- Ti2Ga3 in P4/m: vdW-DF3-opt1 (remark: doubtful: it includes the strain energy of another functional's geometry) formation energy -0.49 eV atom⁻¹
- trigonal Ba$_{2}$Sr$_{2}$Zn$_{3}$F$_{14}$ in No. 143: DFT (LDA) (remark: doubtful: it includes the strain energy of another functional's geometry) formation energy -3.54 eV atom⁻¹
- orthorhombic CuFeCoGe$_{2}$ in No. 51: DFT-HSE06 formation energy 0.24 eV atom⁻¹
- MnCo2Ni12 in C2/m: DFT-PBEsol formation energy 0.01 eV atom⁻¹
- MgSn3O4 in C2/m: MACE-MPA-0+D3(BJ) (machine-learned potential) formation energy -1.71 eV atom⁻¹
- hexagonal SrHg$_{3}$ in No. 194: DFT-PBEsol formation energy -0.47 eV atom⁻¹
- monoclinic Be$_{6}$Hg$_{2}$MgZn$_{3}$Te$_{12}$ in No. 8: r²SCAN+SOC (remark: doubtful: it includes the strain energy of another functional's geometry) formation energy -0.42 eV atom⁻¹
- tetragonal Ra$_{2}$GeO$_{4}$ in No. 139: DFT-PBEsol formation energy -2.31 eV atom⁻¹
- trigonal BaSr$_{2}$RuSb$_{2}$O$_{6}$ in No. 156: BLYP (remark: doubtful: it includes the strain energy of another functional's geometry) formation energy -1.71 eV atom⁻¹
- CdHg2Te3 in I-4m2: DFT (LDA) (remark: doubtful: it includes the strain energy of another functional's geometry) formation energy -0.20 eV atom⁻¹
- Ag2CdSiSe2Te2 in C2: PET-OMAD-S (machine-learned potential) formation energy -0.20 eV atom⁻¹
- orthorhombic TiV$_{3}$ in No. 63: PET-OMAD-S (machine-learned potential) formation energy 0.05 eV atom⁻¹
- Cd4OSe2S in Pc: SevenNet-l3i5+D3(BJ) (machine-learned potential) formation energy -0.69 eV atom⁻¹
- Zr2TiSe6 in P-31m: vdW-DF3-opt2 formation energy -1.28 eV atom⁻¹
- orthorhombic Li$_{3}$PS$_{2}$O$_{2}$ in No. 42: DFT (LDA) (remark: doubtful: it relaxed to a cell whose proportions differ from the given one's by over 8%) formation energy -1.80 eV atom⁻¹
- Li3MnPt4Sn4 in P-43m: DFT-PBEsol (remark: not the ground state) formation energy -0.46 eV atom⁻¹
- monoclinic Zn$_{2}$Cu$_{2}$Sn$_{3}$SiP$_{8}$ in No. 5: WC (remark: doubtful: it includes the strain energy of another functional's geometry) formation energy -0.08 eV atom⁻¹
- monoclinic K$_{3}$ScH$_{6}$ in No. 12: r²SCAN+rVV10 formation energy -0.38 eV atom⁻¹
- monoclinic ordered K0.5Rb2.5AuBr2 in C2/m: DFT-HSE06 formation energy -1.35 eV atom⁻¹
- triclinic SnPtTe$_{2}$S$_{2}$ in No. 2: r²SCAN+rVV10 formation energy -0.39 eV atom⁻¹
- Sr2CaMg3 in P4/mmm: DFT-r2SCAN formation energy -0.06 eV atom⁻¹
- orthorhombic Ba$_{2}$Sr$_{2}$O$_{3}$ in No. 35: DFT-PBEsol formation energy -2.21 eV atom⁻¹
- monoclinic K$_{2}$SrZn$_{2}$SeS$_{3}$ in No. 8: DFT-HSE06 formation energy -1.35 eV atom⁻¹
- TaNbAu in Ima2: DFT-PBEsol formation energy 0.10 eV atom⁻¹
- orthorhombic Ti$_{5}$VRh$_{6}$ in No. 71: r²SCAN+D3(BJ) formation energy -0.79 eV atom⁻¹
- rhombohedral BiAlO3 in R3c: DFT-r2SCAN formation energy -2.32 eV atom⁻¹
- monoclinic PbAtI in No. 8: r²SCAN+rVV10 formation energy -0.92 eV atom⁻¹
- tetragonal Nb$_{2}$Mo$_{3}$WCr$_{2}$N$_{4}$ in No. 107: DFT-r2SCAN (remark: doubtful) formation energy -0.63 eV atom⁻¹
- monoclinic Fe$_{4}$RuCo$_{4}$Ni in No. 6: BLYP (remark: doubtful: it includes the strain energy of another functional's geometry) formation energy 0.07 eV atom⁻¹
- PtTa2S4Se2 in C2/m: MACE-MPA-0 (machine-learned potential) (remark: doubtful: it includes the strain energy of another functional's geometry) formation energy -0.77 eV atom⁻¹
- trigonal Cs$_{2}$RhF$_{6}$ in No. 164: SevenNet-0 (machine-learned potential) formation energy -2.22 eV atom⁻¹
- cubic SnZn$_{3}$S$_{4}$ in No. 215: DFT-r2SCAN formation energy -0.66 eV atom⁻¹